Calculated properties

compound & system & method & remark & overall reaction energy per atom removed [eV] \\
\hline
fluorinated monoclinic ZrO2(-111), with 18.0 F per nm² & reaction Zr* + 4 F* + 3 HBr(g) → Zr vacancy + ZrFBr3(g) + 3 HF(g) at a top Zr atom (originally bonded to 6 F; already out on the surface, 6.4 Å from its lattice site), in a rebuilt form of the surface, 1.33 nm² cell & RPBE//r2SCAN+rVV10 & r2SCAN+rVV10 missed its lab check on which materials etch; the surface has many rebuilt forms, and lower ones may exist; the surface is metastable, as it has a lower form & 1.60 \\
GaF$_{3}$(01$\bar{1}$2) (5-fold-coordinated site) & reaction Ga* + 3 F* + 3 Hacnac(g) → Ga vacancy + Ga(acnac)3(g) + 3 HF(g) (acnac = 4-iminopent-2-en-2-olate) at a top Ga atom (originally bonded to 5 F), A = 2.01 nm² per surface cell & ωB97M-V//r2SCAN+rVV10 & r2SCAN+rVV10 missed its lab check on which materials etch & 3.69 \\
HfF4(-111) & reaction Hf* + 4 F* + 4 CH3OH(g) → Hf vacancy + Hf(OCH3)4(g) + 4 HF(g) at a top Hf atom (originally bonded to 6 F), 1.78 nm² cell & rev-vdW-DF2//r2SCAN+rVV10 & r2SCAN+rVV10 missed its lab check on which materials etch & 4.13 \\
α-AlF3(11-20) & reaction Al* + 3 F* + 2 SiBr4(g) → Al vacancy + AlFBr2(g) + 2 SiFBr3(g) at a top Al atom (originally bonded to 5 F), 1.39 nm² cell & HSE06-D3(BJ)//r2SCAN+rVV10 & r2SCAN+rVV10 missed its lab check on which materials etch & 3.37 \\